formula & space group & system & method & remark & ionization potential [eV] & lab value \\
\hline
Hf2N2ClBr & R3m & sheet, 2 layers & r2SCAN+rVV10 & doubtful & 6.4 & - \\
GaS & R-3m & sheet, 1 layer & PBE+D3 & - & 6.0 & GaS (P63/mmc): ionisation energy 6.5 eV \\
SnTiO4 & I-4m2, #119 & (100) surface plane, thickness t = 3.8 Å & GGA-PBEsol & - & 7.8 & - \\
HfSiC2 & R3m, #160 & (11-20) surface plane, thickness t = 6.6 Å & r²SCAN & - & 3.9 & - \\
VNbBi2O8 & I-4m2, #119 & (100) surface plane, thickness t = 11.1 Å & DFT-LDA & - & 7.6 & - \\
In2GaAlSb4 & P3m1 & (11-20) surface, 4.5 Å film & GGA-PBEsol & - & 5.1 & - \\
hafnium titanate & P2_1/m, #11 & (010) surface plane, thickness t = 5.5 Å & HSEsol & - & 8.5 & - \\
Rb3BrI2 & P4/mmm, #123 & (110) surface plane, thickness t = 12.1 Å & HSE06@PBE & - & 5.8 & - \\
SnGeO2 & - & isolated sheet & HSE & - & 6.1 & - \\
Bi3SbSe2Te4 & Cm, #8 & isolated sheet, thickness 1 layer & HSEsol & doubtful & 6.1 & - \\
arsenious oxide & P2_1/c, #14 & isolated sheet, 2 ML & r2SCAN+rVV10 & - & 6.4 & - \\
ε-indium(II) selenide & P-6m2, #187 & isolated sheet, thickness 1 layer & r²SCAN & - & 6.3 & - \\